Calculated properties

Calculations on the dissociation of adsorbed CH3CH2OH into adsorbed CH2CH2OH and H on CH2CHCH2-precovered Ru(0001) (2.9 CH2CHCH2 per nm²) (1.02 nm² cell) with rev-vdW-DF2 (remark: this method missed its lab check on clean surfaces' barriers; it binds differently on the clean surface) yield a TS energy shift, covered minus clean surface, gas-referenced of 0.47 eV.